Simulation summary

PBEsol gives MgCrPCl in Pmm2 a density of states within about 0.4 eV of the Fermi energy of 0.372 states/eV per atom, a spin polarization near the Fermi level of 98.82 % and a maximum site-projected spin moment of 3.524 μB. PBEsol predicts that a silver-on-copper substitution in CuS in P4_2/mmc (1 of 16 replaced) has a density of states within about 0.4 eV of the Fermi energy of 0.385 states/eV per atom. PBE gives Sr2AsH in P4/mmm ((001) biaxial strain ε_∥ = -1%, ordered-cell indexing) a density of states within about 0.4 eV of the Fermi energy of 0.045 states/eV per atom. vdW-DF-C09 gives neutral antisite antimony on the aluminum sublattice in InAlNSb in P3m1 (36 atoms/cell) a density of states within about 0.4 eV of the Fermi energy of 0.258 states/eV per atom. WC predicts that RhCu3Al8 in C2 has a density of states within about 0.4 eV of the Fermi energy of 0.369 states/eV per atom. r2SCAN predicts that a tin-on-antimony substitution in SrCuSb in P6_3/mmc (1 of 8 replaced) has a density of states within about 0.4 eV of the Fermi energy of 0.157 states/eV per atom. r2SCAN gives ordered TiNiGe0.25Si0.75 in Pm (remark: doubtful: the average over energy may be far from the value at the Fermi level itself, and can even change the other way) a density of states within about 0.4 eV of the Fermi energy of 0.478 states/eV per atom. PBEsol gives a phosphorus-on-nitrogen substitution (next to 3 Ti and 3 V) in VZrTiN3 in P3m1 (1 of 12 replaced) a density of states within about 0.4 eV of the Fermi energy of 0.466 states/eV per atom. rev-vdW-DF2 gives an antimony-on-tellurium substitution (next to 3 Mo) in NbMoTe4 in P-6m2 (6.25% Sb doping, +2.4% biaxial strain in the (0001) plane) (remark: doubtful: the cells may differ in a second way, such as a distortion that only some of them made, so their differences needn't come from the stated change) a density of states within about 0.4 eV of the Fermi energy of 0.516 states/eV per atom. r2SCAN gives a neutral Co interstitial in V2CoNiSi2 in P-4m2 (24-atom cell) (remark: doubtful) a density of states within about 0.4 eV of the Fermi energy of 0.566 states/eV per atom, a spin polarization near the Fermi level of 77.66 % and a M_tot per cell of 6.914 μB. TPSS gives a palladium-on-ruthenium substitution in RuCoNiAl3 in P3m1 (doped with 25% palladium) a density of states within about 0.4 eV of the Fermi energy of 0.467 states/eV per atom. r2SCAN gives a neutral oxygen self-interstitial in Sr2CuAsO6 in Fm-3m (40 atoms/cell) a density of states within about 0.4 eV of the Fermi energy of 0.326 states/eV per atom. PBE predicts that Si7C in Amm2 has a density of states within about 0.4 eV of the Fermi energy of 0.112 states/eV per atom. revPBE gives a neutral C-on-Si antisite (site 2 of 4) in CSi4 in C2/m (30-atom cell) a density of states within about 0.4 eV of the Fermi energy of 0.082 states/eV per atom. PBE predicts that a neutral missing oxygen atom (next to 2 Nb) in Sr2NbTiO6 in P4/mmm (30 atoms/cell) has a density of states within about 0.4 eV of the Fermi energy of 0.278 states/eV per atom. WC gives PdNi2 in P-3m1 a density of states within about 0.4 eV of the Fermi energy of 1.462 states/eV per atom, a spin polarization near the Fermi level of -66.15 % and a maximum site-projected spin moment of 0.738 μB. SCAN gives ordered Zr0.5Ti0.5N in Cmmm a density of states within about 0.4 eV of the Fermi energy of 0.393 states/eV per atom. r2SCAN predicts that VW2SiGe5 in Cm has a density of states within about 0.4 eV of the Fermi energy of 0.300 states/eV per atom and an energy relative to the composition-weighted average of VW2Si6 and VW2Ge6 in their C2/m forms of 13.88 meV atom⁻¹. vdW-DF-C09 gives neutral antisite platinum on the silicon sublattice in ordered Pt2Ge0.5Si0.5 in C2/m (24 atoms/cell) a density of states within about 0.4 eV of the Fermi energy of 0.382 states/eV per atom. PBEsol gives neutral antisite aluminum on the nickel sublattice in RuNiAl3 in I4mm (25 atoms/cell) a density of states within about 0.4 eV of the Fermi energy of 0.223 states/eV per atom. PBEsol gives TaRu2Al in P4/mmm (remark: doubtful: the average over energy may be far from the value at the Fermi level itself, and can even change the other way) a density of states within about 0.4 eV of the Fermi energy of 0.242 states/eV per atom. LDA predicts that InVO3 in R3c has a density of states within about 0.4 eV of the Fermi energy of 0.518 states/eV per atom, a spin polarization near the Fermi level of 94.31 % and a maximum site-projected spin moment of 1.744 μB. PBEsol gives Ta3VW2N6 in Pmm2 a density of states within about 0.4 eV of the Fermi energy of 0.341 states/eV per atom. PBE predicts that neutral antisite antimony on the manganese sublattice in C1b MnPtSb (24 atoms/cell) (remark: doubtful) has a density of states within about 0.4 eV of the Fermi energy of 0.308 states/eV per atom and a spin polarization near the Fermi level of 46.09 %.